Simulation summary

Compound	Space group	Case	Theory	Remark	net magnetization [Bohr magnetons per atom]	experiment
Ti	Im-3m	-	LAK	-	1.54	-
monoclinic Cr3Se4	C2/m	-	LDA	-	1.42	-
K3CoTi7O17	Cm	-	r2SCAN	-	0.00	-
MnOTe	Imm2	+2% biaxial strain parallel to (001)	PBE	-	0.00	-
elemental iron	I4/mmm	uniaxial strain ∥ [100]: -1.6%	r2SCAN	-	0.00	Fe (bct, I4/mmm): saturation moment per atom 2.2 μB (40 K, 0.8 nm film on MgO(001), Au capped, polarised neutron reflection)
CrTaC2	P4/mmm	-	revPBE	-	0.57	-
FeCoB	Cm	uniaxial strain ∥ [010]: +1.6%	LAK	-	1.28	-
VPd2Pb	Fm-3m	-	revPBE	not the ground state	0.63	-